DFT results

theta-Al2O3 (C2/m), N on O's site next to a vacancy of Al, charge +3, spin 1/2, on the Al site with 4 O at a mean 1.77 Å and the O site with 3 Al at a mean 1.83 Å, about Cs symmetry, nucleus: Al with 4 O at 1.74 to 1.89 Å, 2.86 Å from the atom with the most spin, mean of 2 alike by DD-PBE0 on HSE06 geometries → ²⁷Al quadrupolar coupling constant 16.4 MHz, local spin population from Voronoi analysis 0.001 electrons
wurtzite AlN (P63mc), Zr–Ti complex (ZrAl–TiAl), charge +1, spin 1/2, about Cs symmetry, nucleus: Al with 4 N at 1.87 to 1.90 Å, 3.16 Å from the atom with the most spin, mean of 2 alike by PBEsol on HSE06 geometries → ²⁷Al quadrupolar coupling constant 2.00 MHz, local spin population from Voronoi analysis 0.004 electrons